First-principles data

With r²SCAN+rVV10, we obtain for the band of the bend of OH bonded to Si (mixed with the motion of the slab's own bonds; Si-O stretch of OH bonded to Si; 2 modes per cell) at the reacting site before the step O-HfCl3* + H2O → O-HfCl2(OH)* + HCl (earlier: HfCl4 binds at O-H and loses Cl as HCl) on Q³ α-cristobalite SiO₂(101) surface (4.9 SiOH nm⁻²) (cell area 1.6 nm²) (remark: such values missed their lab check in r2SCAN+rVV10; less sure, as it couples to atoms that were held) a harmonic wavenumber (intensity-weighted mean) of 864 cm-1.